With r²SCAN, we obtain for neutral interstitial oxygen (O_i) in CoPt5 in Amm2 (in the cobalt-rich limit, using a cell of 36 atoms) an E_form of 1.86 eV. Calculations on a neutral Sn vacancy (site 1 of 2) in a sheet of MgSn3O4 (32-atom cell, from the pure elements) with PBEsol yield an E_form of 2.86 eV. With optB86b-vdW, we obtain for a neutral tellurium vacancy defect (Vac_Te) in MoSe3TaTe in Pmm2 (24 atoms per supercell, pure elements as reference) (remark: doubtful: it includes the strain energy of another functional's geometry) an E_form of 2.31 eV. Calculations on a neutral Sb vacancy (next to 1 Al and 3 In) in In6AlAs4Sb3 in R3m (42-atom cell, from the pure elements) with vdW-DF3-opt1 (remark: doubtful: it includes the strain energy of another functional's geometry) yield an E_form of 2.00 eV. With LAK, we obtain for a neutral Bi vacancy in Hf6SiBi2 in P31m (27-atom cell, from the pure elements) (remark: doubtful: it includes the strain energy of another functional's geometry) an E_form of 2.27 eV. With MACE-MPA-0 (machine-learned potential), we obtain for the neutral barium self-interstitial (Ba_i) in Ba2BiNbO6 in R3 (30 atoms per supercell, pure elements as reference) an E_form of 1.40 eV. Calculations on a neutral ruthenium vacancy defect (Vac_Ru) in La2PdRu in Fm-3m (32 atoms per supercell, pure elements as reference) with HSE06 (remark: doubtful: it includes the strain energy of another functional's geometry) yield an E_form of 0.13 eV. Calculations on a neutral H vacancy in KPO2H2 in C2/c (24-atom cell, from the pure elements) with MACE-MPA-0 (machine-learned potential) (remark: doubtful: it relaxed to a cell whose proportions differ from the given one's by over 8%) yield an E_form of 1.25 eV. With r²SCAN, we obtain for neutral iron on the silicon site (Fe_Si) in FeLaMnSi2 in I-4m2 (25 atoms per supercell, pure elements as reference) an E_form of 2.15 eV. Calculations on a neutral Ca-on-Pt antisite (12-fold site) in CaPt5Sb in P-1 (42-atom cell, from the pure elements) with MACE-MPA-0 (machine-learned potential) yield an E_form of -1.91 eV. With r2SCAN+SOC, we obtain for a neutral La-on-Mg antisite (14-fold site) in Mg3La4Ag in P4/mmm (32-atom cell, from the pure elements) (remark: doubtful: it includes the strain energy of another functional's geometry) an E_form of 0.58 eV. Calculations on a neutral palladium vacancy defect (Vac_Pd) in Cu4Pd in C2/m (in the palladium-rich limit, using a cell of 30 atoms) with SevenNet-l3i5 (machine-learned potential) yield an E_form of 1.63 eV. Calculations on the neutral calcium self-interstitial (Ca_i) in CaIn2O6Ti in R3 (40 atoms per supercell, pure elements as reference) with MACE-MPA-0 (machine-learned potential) yield an E_form of -0.26 eV. Calculations on a neutral gallium vacancy defect (Vac_Ga) (site 2 of 3) in AlGa5N6 in C222 (24 atoms per supercell, pure elements as reference) with PBEsol yield an E_form of 7.25 eV. With SevenNet-l3i5 (machine-learned potential), we obtain for a neutral rubidium vacancy defect (Vac_Rb) (next to 6 O and 3 Pt) in O4PdPtRb2 in Pm (32 atoms per supercell, pure elements as reference) an E_form of 3.02 eV. With HSE06, we obtain for a neutral Ga interstitial in In2Ga3N5 in I-4m2 (50-atom cell, from the pure elements) (remark: doubtful: it includes the strain energy of another functional's geometry) an E_form of 6.03 eV. Calculations on a neutral palladium vacancy defect (Vac_Pd) (site 3 of 4) in Pd9Sb2Zr in P4/mmm (24 atoms per supercell, pure elements as reference) with PET-OMat-S (machine-learned potential) yield an E_form of 0.90 eV. Calculations on a neutral copper vacancy defect (Vac_Cu) (site 3 of 3) in AsCu4Sb3Sr2 in P-4m2 (30 atoms per supercell, pure elements as reference) with SevenNet-l3i5 (machine-learned potential) yield an E_form of 0.19 eV. Calculations on a neutral carbon vacancy defect (Vac_C) in C2CsRb in Pnma (32 atoms per supercell, pure elements as reference) with LDA (remark: doubtful: it includes the strain energy of another functional's geometry) yield an E_form of 3.18 eV. Calculations on a neutral gallium vacancy defect (Vac_Ga) (next to 2 N) in Ga4NP2Sb in Pmm2 (32 atoms per supercell, pure elements as reference) with MACE-MPA-0 (machine-learned potential) yield an E_form of 0.55 eV. Calculations on the neutral selenium self-interstitial (Se_i) in S2SeTe2Zn5 in I-4m2 (30 atoms per supercell, pure elements as reference) with HSE06 yield an E_form of 1.62 eV. Calculations on neutral germanium on the gallium site (Ge_Ga) in GaGe2V5 in C2/c (32 atoms per supercell, pure elements as reference) with PBEsol yield an E_form of -0.43 eV. Calculations on a neutral Sc vacancy (site 1 of 2) in Sc3ZrGa12 in P4/mmm (32-atom cell, from the pure elements) with PET-OMAD-S (machine-learned potential) yield an E_form of 2.44 eV. With BEEF-vdW, we obtain for neutral niobium on the molybdenum site (Nb_Mo) in MoNb6Sn in Pm-3 (32 atoms per supercell, pure elements as reference) (remark: doubtful: it includes the strain energy of another functional's geometry) an E_form of 0.10 eV.